Simulation summary

[PBE0] Cs2NaGaF6 [Fm-3m]: calculated E_g (direct) = 9.19 eV, density = 4.68 g/cm^3
[HSE06] Ag2SnF8 [C2/m]: calculated E_g (direct) = 2.70 eV
[HSE06] Li2HfTe3 [C2/m]: calculated E_g (direct) = 1.25 eV
[HSE06] YAuO2 [R-3m]: calculated E_g (direct) = 3.60 eV, calculated band-gap energy (incl. SOC) = 3.32 eV, density = 8.01 g/cm^3
[HSE06] ordered In0.5Al0.5As [P-4m2]: calculated E_g (direct) = 0.83 eV, calculated band-gap energy (incl. SOC) = 0.72 eV
[HSEsol] Li2ZrI6 [P4_2/mnm]: calculated E_g (direct) = 2.09 eV, calculated band-gap energy (incl. SOC) = 2.01 eV, density = 4.73 g/cm^3, formation energy with respect to competing phases = 51 meV per atom
[HSE06] La5Al3Ti3O18 [C2/m]: calculated E_g (direct) = 4.28 eV, density = 5.96 g/cm^3, formation energy with respect to competing phases = 27 meV per atom
[r²SCAN] Ca2GaTaO6 [P2_1/c]: calculated E_g (direct) = 5.06 eV
[r²SCAN] NaLa2TaO6 [P2_1/c]: calculated E_g (direct) = 4.63 eV
[r2SCAN+rVV10] NdSI [Pca2_1] (remark: 4f levels left out): calculated E_g (direct) = 2.62 eV, calculated band-gap energy (incl. SOC) = 2.11 eV
[PBEsol] MgZnAlO2(BO3) [Pbam]: calculated E_g (direct) = 4.13 eV
[HSE06] KTlZrF8 [C2/c]: calculated E_g (direct) = 5.39 eV, calculated band-gap energy (incl. SOC) = 5.40 eV, density = 5.54 g/cm^3, formation energy with respect to competing phases = 4 meV per atom
[HSE06] YSiTe3 [P-1]: calculated E_g (direct) = 2.45 eV
[HSE06] Mg3Al2As4 [P-3m1]: calculated E_g (direct) = 0.92 eV, calculated band-gap energy (incl. SOC) = 0.22 eV
[HSE06] ordered Ba0.75Sr0.25O2 [R-3]: calculated E_g (direct) = 4.26 eV
[HSE06] Th3P4-type Zr3N4: calculated E_g (direct) = 1.56 eV [experiment: band gap 1.6 eV (cubic (c-Zr3N4))]
[HSE06] Ba2Sb2O5 [P2_1/m]: calculated E_g (direct) = 3.20 eV, calculated band-gap energy (incl. SOC) = 3.21 eV
[HSE06] Lu3BiO6 [Ia-3]: calculated E_g (direct) = 3.46 eV, calculated band-gap energy (incl. SOC) = 3.15 eV
[HSE06] Cs2GeCl4 [Fmm2]: calculated E_g (direct) = 2.79 eV, calculated band-gap energy (incl. SOC) = 2.74 eV
[HSE06] chalcopyrite-type ZnSiP2: calculated E_g (direct) = 1.99 eV [experiment: smallest direct gap 2.96 eV (chalcopyrite, 298 K, at Gamma)]
[r2SCANh] LiBaAgTe2 [I-4m2]: calculated E_g (direct) = 1.67 eV, calculated band-gap energy (incl. SOC) = 1.51 eV, density = 5.77 g/cm^3, formation energy with respect to competing phases = 31 meV per atom
[r2SCAN+rVV10] Li8Ba3Ca3Si4N12 [C2]: calculated E_g (direct) = 2.38 eV
[HSE06] MoTe2O7 [Pmn2_1]: calculated E_g (direct) = 4.01 eV, calculated band-gap energy (incl. SOC) = 3.80 eV
[r2SCAN+rVV10] bixbyite In2O3 [Ia-3]: calculated E_g (direct) = 1.65 eV [experiment: optical gap 3.75 eV (cubic bixbyite)]